DFT results

r2SCAN on HSE06 geometries predicts that a P substitutional on O in ZnO (charge 0, spin 1/2, about C1 symmetry, nucleus: Zn with 3 O at 1.94 to 1.97 Å and 1 P at 2.27 Å, 2.27 Å from the atom with the most spin) has a C$_Q$(⁶⁷Zn) of 11.0 MHz and a net spin within the atom's Voronoi cell of 0.052 electrons.